Simulation summary

Q: What does AM05 give for Pt$_3$AlNi$_4$ in Pmm2?
A: The magnetic moment per atom is 0.32 μB per atom.